YZn2Si [Amm2], on the lattice of YZn2Ga; r2SCAN+SOC; mean density of states in a window of roughly ±0.2 eV centred on E_F: 0.286 states/eV per atom
orthorhombic In4AsP2Te [Cmmm]; DFT (LDA); mean density of states in a window of roughly ±0.2 eV centred on E_F: 0.443 states/eV per atom
Ta3Nb5Au2 [Amm2], at 4 GPa; N12; mean density of states in a window of roughly ±0.2 eV centred on E_F: 0.885 states/eV per atom
HfTi2InB [P4/mmm]; r2SCAN+SOC; mean density of states in a window of roughly ±0.2 eV centred on E_F: 0.626 states/eV per atom